When Hf7B6CN2 (Cmmm) is calculated with r2SCAN meta-GGA, the reflectivity (450 nm) is 52 %, the reflectivity (550 nm) is 47 %, the reflectivity (633 nm) is 48 % and the reflectivity (650 nm) is 50 %.

We ran r2SCAN+SOC on CsBa2Br5 (P2_1/c) and found that its r²SCAN energy gap with spin-orbit interaction is 4.90 eV.